## gaseous Ni(NMe2)2, name: bis(dimethylamido)nickel
ωB97X-D3(BJ) results
remark: a ground state's spin is unsure
Hirshfeld charge q(Ni): 0.35 e
stockholder (Hirshfeld) charge on each dimethylamido ligand: -0.18 e
Hirshfeld atomic spin population of nickel: 1.50
integrated Hirshfeld spin density on each dimethylamido ligand: 0.25

## gaseous Ni(O)H, name: hydridooxonickel
ωB97X-D3(BJ) results
remark: a ground state's spin is unsure
Hirshfeld charge q(Ni): 0.41 e
Hirshfeld charge q(O): -0.25 e
Hirshfeld charge q(H): -0.16 e
Hirshfeld atomic spin population of nickel: 1.83
Hirshfeld atomic spin population of oxygen: 1.13
Hirshfeld atomic spin population of hydrogen: 0.03

## gaseous Ni(EtCp)F⁺, doublet, cation of: (ethylcyclopentadienyl)fluoronickel
ωB97X-D3(BJ) results
Hirshfeld charge q(Ni): 0.46 e
sum of Hirshfeld atomic charges over the ethylcyclopentadienyl ligand: 0.80 e
Hirshfeld charge q(F): -0.26 e
Hirshfeld atomic spin population of nickel: 1.23
Hirshfeld spin population on the ethylcyclopentadienyl ligand: -0.37
Hirshfeld atomic spin population of fluorine: 0.14

## gaseous NiBr2⁺, doublet, rearranged, cation of: nickel dibromide
ωB97X-D3(BJ) results
remark: a ground state's spin is unsure
Hirshfeld charge q(Ni): 0.67 e
Hirshfeld charge on each Br atom: 0.16 e
Hirshfeld atomic spin population of nickel: 1.52
Hirshfeld spin population on each Br atom: -0.26

## gaseous Ni(OH)2⁻, doublet, anion of: dihydroxonickel
ωB97X-D3(BJ) results
Hirshfeld charge q(Ni): -0.14 e
sum of the O and H Hirshfeld charges in each hydroxo ligand: -0.43 e
Hirshfeld atomic spin population of nickel: 0.92
Hirshfeld N_α − N_β for each hydroxo ligand: 0.04

## gaseous NiH(dmap)⁻, doublet, anion of: (1-dimethylamino-2-propoxo)hydridonickel
ωB97X-D3(BJ) results
Hirshfeld charge q(Ni): -0.20 e
Hirshfeld net atomic charge of the lone H substituent at the central Ni: -0.27 e
Hirshfeld charge on the 1-dimethylamino-2-propoxo ligand: -0.53 e
Hirshfeld atomic spin population of nickel: 0.96
Hirshfeld spin density on the terminal H of the central Ni atom: -0.01
Hirshfeld spin population on the 1-dimethylamino-2-propoxo ligand: 0.04

## gaseous Ni(CO)2(NCMe)⁺, doublet, cation of: (acetonitrile)dicarbonylnickel
ωB97X-D3(BJ) results
Hirshfeld charge q(Ni): 0.28 e
lowest sum of C and O Hirshfeld charges within one carbonyl ligand: 0.19 e
highest net charge on an individual carbonyl ligand from Hirshfeld population analysis: 0.20 e
Hirshfeld charge on the acetonitrile ligand: 0.33 e
Hirshfeld atomic spin population of nickel: 0.92
lowest CO ligand spin population (Hirshfeld): 0.02

## gaseous NiCl2(OH2)⁻, doublet, in loosely held pieces, anion of: aquadichloronickel
ωB97X-D3(BJ) results
Hirshfeld charge q(Ni): -0.06 e
Hirshfeld charge on each Cl atom: -0.43 e
Hirshfeld atomic spin population of nickel: 0.94
Hirshfeld spin population on each Cl atom: 0.03

## gaseous NiCl2(NH3)⁺, doublet, cation of: amminedichloronickel
ωB97X-D3(BJ) results
remark: a ground state's spin is unsure
Hirshfeld charge q(Ni): 0.51 e
Hirshfeld charge on each Cl atom: 0.03 e
stockholder (Hirshfeld) charge on the ammine group: 0.42 e
Hirshfeld atomic spin population of nickel: 1.63
Hirshfeld spin population on each Cl atom: -0.34
Hirshfeld spin population on the NH3 ligand: 0.06

## gaseous Ni(CO)2⁻, doublet, anion of: dicarbonylnickel
ωB97X-D3(BJ) results
Hirshfeld charge q(Ni): -0.30 e
Hirshfeld fragment charge of each CO ligand: -0.35 e
Hirshfeld atomic spin population of nickel: 0.08
Hirshfeld spin population ρ_s of each carbonyl: 0.46